First-principles data

- Ag6InSb (P-6m2), Mg_Ag defect (site 1 of 2), site fraction 1/18: DFT-r2SCAN lattice constant a 6.071 Å, lattice constant c 4.752 Å, mean distance from the doped site to its 12 nearest neighbours 3.003 Å, change in volume per atom 0.544 %
- Zr2CoGe (0 0 1) surface (P21/m), thickness t = 13.7 Å: SOGGA calculated band gap 0.0 eV
- Ba2Mg6Ge3 (P31m), neutral V_Mg defect (10-fold site), 33 atoms/cell: DFT-HSE06 density of states within about 0.4 eV of the Fermi level 0.306 states/eV per atom
- Sc3Ni8Sn (Cm), neutral Sc_Ni defect (site 2 of 4), 36-atom cell, μ_i = μ_i(pure element): DFT-HSE06 (remark: doubtful: it includes the strain energy of another functional's geometry) formation energy 0.9 eV
- V3Cr4 (R-3), Sn_V defect, site fraction 1/12: N12 (remark: doubtful: it includes the strain energy of another functional's geometry) substitution energy 1.1 eV
- La2NiCu3Si4 (P-4m2), Fe_Cu defect (site 1 of 3), site fraction 1/9: HISS density of states within about 0.4 eV of the Fermi level 0.265 states/eV per atom, spin polarisation near the Fermi level -1.98 %, net spin moment of the cell 2.531 μB, largest spin moment on one atom 2.658 μB
- FeIr3Zn2 (Cmmm), (010) surface, 19.0 Å film: DFT-PBEsol work function 5.2 eV
- Ni6CuIn5 (P-6m2): BEEF-vdW density of states within about 0.4 eV of the Fermi level 0.557 states/eV per atom
- AcSbOSe2 (P4/nmm): SevenNet-l3i5+D3(BJ) (machine-learned potential) formation energy -1.7 eV/atom
- La4SnPTe2 (P2/m): vdW-DF-cx density of states within about 0.4 eV of the Fermi level 0.370 states/eV per atom
- Ni15Sn4Sb (P4/mmm): DFT-HSE06 formation energy -0.2 eV/atom
- Cd4HgS3Se2 (R3m), (010) surface, 4.2 Å film: PET-MAD-S 1.6 (machine-learned potential) surface energy 0.3 J/m2
- Zr2VC (P63/mmc): DFT-PBEsol density of states within about 0.2 eV of the Fermi level 0.994 states/eV per atom, spin polarisation near the Fermi level 42.67 %, largest spin moment on one atom 1.104 μB
- CaIn3 (P63/mmc), neutral V_Ca defect, 24 atoms/cell: DFT-HSE06 density of states within about 0.4 eV of the Fermi level 0.476 states/eV per atom
- ZrSn4S2Se8 (Cm), sheet, 1 ML: rVV10 electron affinity 5.8 eV
- Hf2Se3Te (P3m1), Sb_Te defect (site 1 of 2), site fraction 1/8: SG4 density of states within about 0.4 eV of the Fermi level 0.198 states/eV per atom
- Fe13Si2 (1 0 0) surface (C2/m), thickness t = 11.3 Å: DFT-r2SCAN (remark: doubtful) work function 4.3 eV
- TiNb4Mo5 (1 1 0) surface (P4/mmm), thickness t = 9.0 Å: DFT-r2SCAN surface energy 2.6 J/m2
- wolframite-type zinc molybdate, Fe_Zn defect, site fraction 1/4: HISS calculated widest gap near the Fermi level 2.671 eV, calculated gap between filled and empty levels 2.671 eV, net spin moment of the cell 4 μB, largest spin moment on one atom 3.594 μB [lab value: undoped ZnMoO4 (wolframite, P2/c): band gap = 3.22 eV]
- Zn6SeTe5 (Pm), neutral Zn vacancy (site 2 of 6), 24-atom cell, from the pure elements: r2SCAN+SOC (remark: doubtful: it includes the strain energy of another functional's geometry) formation energy 2.5 eV
- plutonium monophosphide (Fm-3m): DFT-r2SCAN density of states within about 0.4 eV of the Fermi level 1.595 states/eV per atom, spin polarisation near the Fermi level 97.32 %, highest zone-centre vibration of the computed cell 242.7 cm⁻¹, largest spin moment on one atom 4.692 μB [lab value: ordered moment = 0.77 μB (NaCl type, for Pu, neutron diffraction)]
- Ga4NP2Sb (11-20) surface (P3m1), thickness t = 3.8 Å: BLYP electron affinity 3.1 eV
- TiCo2Al (P4/mmm), Nb substituting for Ti, 1 in 8: optPBE-vdW substitution energy 1.0 eV
- Ag2TlAlS4 (I-4): DFT-r2SCAN elastic constant C44 20.77 GPa, Poisson's ratio (Hill average) 0.379, longitudinal speed of sound in a polycrystal 4.007 km/s, transverse speed of sound in a polycrystal 1.767 km/s, elastic Debye temperature 207.8 K